{"formula": "SiH(CH3)3* → Si(CH3)3* + H* on Ru(0001) already carrying 11.8 × 10¹⁴ Si adatoms/cm²", "case": "1.02 nm² of surface per periodic cell", "xc": "optB88-vdW//rev-vdW-DF2", "remark": "the same calculation in rev-vdW-DF2 missed its lab check on clean surfaces' barriers; the surface itself rearranges; the layer rearranges into a lower form than its reference; counts from the reactant's rearranged layer", "activation barrier from the adsorbed reactant [eV]": 0.34}